DFT results

Within r2SCAN, HfGe2N4 (C2/m) is found to have a formation energy of -0.67 eV per atom.